Calculated properties

r2SCAN+rVV10 gives a Pt atom (bonded to 8 C) of intact adsorbed Pt(MeCp)Me3 on hydroxylated monoclinic ZrO2(-111), with 4.5 bridging OH per nm² (coverage 0.75 per nm²) a shortest Pt-C bond distance of 2.05 Å, a max. Pt-C bond distance of 2.37 Å and a height above the topmost non-hydrogen atom of the adsorbate-free surface of 3.5 Å.